Calculated properties

## Ti2NbN3 (space group #139)
DFT-LDA results
density of states within about 0.2 eV of the Fermi level: 0.413 states/eV per atom

## Cu3Ge (space group #187), ε_biax = -1.5% in the (0001) plane
DFT (PBE) results
density of states within about 0.2 eV of the Fermi level: 0.289 states/eV per atom
mean Fermi velocity: 10.23 10⁵ m/s
mean in-plane stress, positive in tension: -3.088 GPa